Simulation summary

1. magnesium orthosilicate (R-3, no. 148): DFT-HSE06 total magnetic moment per atom 0.00 Bohr magnetons per atom
2. B5 Th1 Y1 (C2/c, no. 15), (111)-oriented surface: DFT-r2SCAN WF 2.98 eV
3. In4 Ra1 Se7 (Pmn21, no. 31): DFT-r2SCAN bulk modulus B 22 GPa
4. CuInCr4S8 (F-43m), temperature: 300, mass of: In, mass: 63.5: Boltzmann equation in r2SCAN, with In's mass set to 63.5 (remark: without scattering by spins) directionally averaged κL at room temperature from the r2SCAN phonon BTE with one element's mass altered 12.57 W/mK, largest principal value of the r2SCAN BTE lattice thermal conductivity tensor at room temperature with the mass of one element artificially altered 12.57 W/mK, r2SCAN BTE phonon thermal conductivity κph in the direction of poorest heat conduction at room temperature, with one element assigned a different mass 12.57 W/mK, ratio of maximum to minimum directional lattice thermal conductivity at room temperature from the Boltzmann transport equation with r2SCAN and an altered atomic mass for one element 1.00, orientationally averaged lattice thermal conductivity κl at room temperature with monoisotopic elements and mass substitution on one species (Peierls–Boltzmann equation, r2SCAN) 12.66 W/mK, κL along a at room temperature (BTE, r2SCAN, one element's mass modified) 12.57 W/mK
5. L12 Ni3Ge, element: Ni: r2SCAN, harmonic r2SCAN rms vibrational amplitude of Ni per Cartesian direction at 298 K 0.07 angstrom
6. Gd3O3N (P-31m): DFT-r2SCAN mean atomic volume 15.8 Å³ per atom
7. Ca1 Ga1 In1 O4 (P21/c, no. 14): DFT-HSE06 total magnetic moment per atom 0.00 Bohr magnetons per atom
8. Hf1 Mo5 Ta6 (P4/mmm, no. 123): DFT-PBEsol G 73 GPa, elastic modulus 197 GPa
9. Lu3 Na1 O12 Rb4 Ta2 (C2, no. 5): r2SCANh mean atomic volume 16.6 Å³ per atom
10. Ba1 Cu2 O4 (Fmmm, no. 69): r2SCAN+rVV10 bulk modulus B 72 GPa
11. Mg1 P2 Sn1 (P-4m2, no. 115), temperature: 300: DFT-HSE06 c-axis lattice thermal conductivity at room temperature from the Boltzmann transport equation with HSE06 22.25 W/mK
12. B2 Cs3 O6 Sc1 (P21, no. 4), (001)-oriented surface: DFT-r2SCAN specific surface energy 0.19 J m⁻²
13. calcium sulphate (Pnma, no. 62): DFT-HSE06 computed band-gap energy 7.89 eV
14. Ca3 O4 Sr1 (Pm-3m, no. 221): Boltzmann equation in r2SCAN r2SCAN BTE coherent share of κ_lat at room temperature 3.28 %, κL anisotropy (max/min) at room temperature from the r²SCAN phonon BTE 1.00, smallest principal value of the lattice thermal conductivity tensor at room temperature from the Boltzmann transport equation with r²SCAN 10.97 W/mK, average frequency-normalised phonon broadening at room temperature at the r2SCAN level 2.9 %, isotropic average of the lattice thermal conductivity at room temperature at the r2SCAN level 10.97 W/mK
15. Ga2 Hg1 (P-3m1, no. 164): r2SCAN+rVV10 bulk modulus B 55 GPa
16. Ba5 Cu7 K7 O12 (Amm2, no. 38): DFT-HSE06 lattice thermal conductivity along the most conductive direction at room temperature from the Boltzmann transport equation with HSE06 1.25 W/mK
17. Co3 Cu1 Ni2 Pt3 (C2, no. 5): DFT-r2SCAN bulk modulus B 215 GPa
18. Nb1 O5 U1 (P21/c, no. 14): DFT-r2SCAN E_f -3.18 eV/atom
19. zinc aluminum telluride (I-42m, no. 121): DFT-HSE06 total magnetic moment per atom 0.00 Bohr magnetons per atom
20. SrCa3Sn4O12 (Pm): DFT-r2SCAN bulk modulus B 165 GPa
21. Al3 As3 Be1 Te1 (R3m, no. 160), start: r²SCAN: GW (G0W0 from r2SCAN) computed band-gap energy 2.42 eV
22. Na2In3Ge3 (P63cm): DFT-r2SCAN E_f -0.13 eV/atom
23. O6 V5 (P-1, no. 2), double counting: following, bands: r2scan, kelvin: 600, wavelength: 633: r2SCAN+DMFT at 600 K with no U on the anions, paramagnetic, from the conductivity under 0.5 eV (remark: as a metal, which may be false) effective plasma frequency ωp from the DMFT optical spectral weight below 0.5 eV 1.55 eV
24. Bi2 Mg1 Te4 (Fd-3m, no. 227): a learned potential, on a structure that the potential relaxed and DFT didn't mean atomic volume of the structure optimised with a machine-learned potential and not with DFT 35.59 Å³ per atom, formation energy from a machine-learning potential on its own relaxed structure without DFT relaxation -0.335 eV/atom, ML-potential decomposition energy (negative if stable, structure relaxed by the potential and not by DFT) 103 meV/atom